Calculated properties

VN3S2Cl2 (P-1) by r2SCAN+rVV10 shifted to the HSE06 gap => refractive index at 589 nm in a direction 30° from the a axis 1.83, index of refraction at 41° to the b-axis for a wavelength of 589 nm 2.51, refractive index at 12° from [001] at a wavelength of 589 nm 2.99
NbInB2O6 (Pmn21) by DFT (r2SCAN) => electron effective mass m* 0.86 m_e
MgCuRb2Cl5 (Cmc21) by r2SCAN+rVV10 => shortest Cu–Cl distance 2.21 Å, shortest Mg–Cl distance 2.42 Å, shortest Rb–Cl distance 3.15 Å
AlYF6 (Fm-3m) by DFT (r2SCAN) => theoretical minimum direct band gap 8.17 eV